First-principles data

Within PBE, Li2Ca2La2Te5 (Imm2) is found to have a magnetic moment per atom of 0.0 μB per atom.
ZrRuCl₈ (P-1) was studied in r2SCAN+rVV10, where its magnetic moment per atom equals 0.0 μB per atom.
Within r2SCAN+rVV10, CsMgAlSe₃ (Cmcm) is found to have a magnetic moment per atom of 0.0 μB per atom.
Within r2SCAN+U, Li₃Ni₂Sc₃O₈ (F222) is found to have a magnetic moment per atom of 0.0 μB per atom.
Within r²SCAN, Lu₂AsH₃ (P-3m1) is found to have a magnetic moment per atom of 0.0 μB per atom.
Within r2SCAN+D4, beta-GeBr₄ is found to have a magnetic moment per atom of 0.0 μB per atom.
Na3AlF6 (Fm-3m) was studied in r²SCAN, where its magnetic moment per atom equals 0.0 μB per atom.
TlBaPO₄ (P-3m1) was studied in HSEsol, where its magnetic moment per atom equals 0.0 μB per atom.
CsCuF₆ (R-3) was studied in HSE06, where its magnetic moment per atom equals 0.0 μB per atom.
Li6Zn2Si (P-3m1) was studied in PBE, where its magnetic moment per atom equals 0.0 μB per atom.
Li₅Be₂N₃ (P-1) was studied in r²SCAN, where its magnetic moment per atom equals 0.0 μB per atom.
Gd₂LuAlS₆ (P2₁/c) was studied in r²SCAN, where its magnetic moment per atom equals 0.0 μB per atom.